Simulation summary

InGaZnO4 in a low-density amorphous state at 4.75 g/cm³, hydroxyl's O at interstitial H (charge -1; with two electrons trapped on metals) | r2SCAN ΔSCF (remark: a learned potential made the glass; without the cell's charged background, about 0.2 eV higher per unit of positive charge; some sites may ionize in a larger cell; some sites include a lasting rearrangement of the glass; most sites are probably less stable than at charge +1) | average O 1s BE shift for the 6 sites with 1 In and 1 Zn nearest neighbors (vs. the O mean in the defect-free film): 0.57 eV | average O 1s BE shift for the 3 sites with 1 In and 2 Zn nearest neighbors (vs. the O mean in the defect-free film): 1.62 eV